Simulation summary

crystal	symmetry	case	method	remark	vacuum work function [eV]
SrMgPt2Sn	I-4m2	(100) surface, 4.3 Å film	PBEsol	-	3.25
Au2Cu	I4/mmm	(001) surface, 22.9 Å film	r²SCAN	-	4.94
Ag4Al3 (11-20) surface	No. 160	4.4-Å-thick slab	PBEsol	-	4.43
LaRhIn2 (001) surface	No. 63	11.9-Å-thick slab	r2SCAN+SOC	-	4.01
BaCuSe2	-	(001)-cut slab, ~9 Å thick, indexed on the ordered crystal's axes, outermost Se replaced by S	PBEsol	-	4.55
SrCaGe	P-62m	(10-10) surface, 20.8 Å film	r2SCAN+D3(BJ)	-	2.16
RuCo4Al5 (101) surface	No. 123	11.2-Å-thick slab	r²SCAN	doubtful	4.05
ZrNi2Sn	P63/mmc	(11-20) surface, 10.6 Å film	r2SCAN+rVV10	-	4.52
CdI2 (cadmium diiodide)	-	Ag-on-Cd substitution (Ag_Cd) in a sheet, on 1 of 12 sublattice sites	PBEsol	-	5.94
TaMo (100) surface	No. 12	15.9-Å-thick slab	HISS	-	3.89
RhPd2In6	P-3m1	(11-20) surface, 4.5 Å film	MGGAC	-	4.38
BaAg2Sb2	P4/nmm	(110) surface, 9.5 Å film	r2SCAN+SOC	-	4.05
Pd4Ag5 (001) surface	No. 139	4.0-Å-thick slab	HSE12s	doubtful: the k-mesh, or the interpolation on it, may be too coarse	4.47
Ti2VSe6	No. 12	freestanding sheet, 1-layer-thick film	HSE06+D3(BJ)	-	6.02
ScInAl	P-6m2	(11-20) surface, 13.9 Å film	HSE06	-	4.25
Cu2Al	-	(001) film, about 8 Å thick ({0001} on the underlying hexagonal axes)	r²SCAN	-	4.77
Pt2Al (100) surface	No. 62	10.8-Å-thick slab	mBEEF	-	4.86
Ni2ZnAl2 (0001) surface	No. 164	4.9-Å-thick slab	LDA	-	4.44
TaNi2Al	-	(110)-cut slab, ~13 Å thick	PBEsol	-	4.49
Hf2AlB6	-	(10-10)-cut slab, thickness ≈ 9 Å, indexed as {11-20} in the underlying hexagonal cell, Nb substituted for the outermost Hf	PBEsol	-	4.85
TiTaWRu	P4mm	(110) surface, 4.4 Å film	mTASK	-	4.00
Ru3GaAl2 (010) surface	No. 65	19.0-Å-thick slab	HSE03	-	4.87
Nb2CN	P3m1	(11-20) surface, 6.2 Å film	r2SCAN+SOC	-	3.73
La2PdNiCu	P21/m	(001) surface, 14.0 Å film	HSEsol	-	3.29